Calculated properties

We ran r²SCAN on VSn2PtS7Te in Cm and found that its theoretical density is 5.004 g/cm³, its average distance from each atom to its closest neighbor is 2.440 Å, its lattice parameter along the a axis is 12.35 Å, its unit cell dimension b is 7.731 Å, its c lattice constant is 6.869 Å and its lattice parameter β (conventional cell) is 122.3 °.
We ran GGA-PBEsol on ZnHg2Te3 in Cmc21 and found that its atomic volume is 32.2 Å^3/atom.
We ran r2SCAN+D3(BJ) on a sheet of ordered MoS0.5SeTe0.5 in Cm (2-layer slab) (remark: doubtful) and found that its ionization potential (IP) is 5.43 eV.
We ran optB88-vdW on hafnium diantimonide(101) in I4/mcm (9.0 Å thick layer) and found that its work function φ is 4.86 eV.
We ran GGA-PBEsol on Nb3Ru4Al in P4/mmm and found that its calculated energy gap is 0.00 eV.
When a (001) film of ThCo (about 8 Å thick, with Ru for the outermost Co) is calculated with GGA-PBEsol, the work function φ is 3.53 eV.
When Cu replacing W (Cu_W) in D019 WIr3 (1 of 6 replaced) is calculated with r²SCAN, the density of states within about 0.4 eV of the Fermi energy is 0.538 states/eV per atom.
We ran HSE on a (110) film of YZr2Ga (~8 Å thick, indexed on the ordered crystal's axes, outermost Zr replaced by Ta) and found that its calculated energy gap is 0.00 eV.
We ran PET-MAD-S 1.6 (machine-learned potential) on YScAuAg in F-43m and found that its formation enthalpy is -0.58 eV/atom.
When CsKAcBiTe4 in P2/m is calculated with BEEF-vdW, the polycrystalline transverse sound velocity is 1.545 km s⁻¹ and the Debye temperature from elastic constants is 145.1 K.
We ran HSE on Pt3Cu4 in I4/mmm and found that its calculated energy gap is 0.00 eV.
We ran HSE on a neutral vacant Zn site (Va_Zn) in Rh3Zn in I4/mmm (32-site supercell) and found that its density of states within about 0.4 eV of the Fermi energy is 0.619 states/eV per atom.